DFT results

Within optB86b-vdW on r2SCAN geometries, Sn on Nb's site in Nb4N3 (I4/mmm) (the lowest of the inequivalent sites) (remark: not checked against measurements) is found to have a Sn impurity formation energy, referenced to bulk Sn and bulk Nb of 4.30 eV.